Simulation summary

At the DFT (r2SCAN) level, HfFeSi [P4/nmm, no. 129] shows a bulk elastic modulus of 159 GPa.
According to r²SCAN0, C6H18Cr2N12 [R-3, no. 148] (-0.8% [1-100] uniaxial strain) has a calculated band-gap energy of 6.1 eV.
At the PET-OMAD-S (machine-learned potential) level, B3Al4As6P [Imm2, no. 44] shows a Debye temperature derived from elastic moduli of 445.1 K.
According to PBEsol+DMFT, VAu2 [Cmcm, no. 63] (-1.5% biaxial strain parallel to (001)) has a maximum dynamically screened moment of a d shell in the paramagnetic state of 2.140 μ_B and a largest instantaneous d-shell magnetic moment of 2.690 μ_B.